crystal & system & functional & remark & result \\
\hline
AlMe2(OiPr) adsorbed on α-cristobalite SiO2(101) with 4.9 Si-CH3 per nm² & molecular adsorbate, areal density 0.61 nm⁻² & RPBE-D3//r2SCAN+rVV10 & not checked against measurements; counts from the monomer, though the vapour can be largely dimers & ΔE_ads (negative means binding) -0.52 eV \\
splitting of chemisorbed CH2CHCC into adsorbed CHCHCC and a hydrogen adatom on Al-terminated Al3Ta(110) & - & r2SCAN+rVV10//rev-vdW-DF2 & not checked against measurements & ΔE_rxn (species adsorbed separately) 0.55 eV \\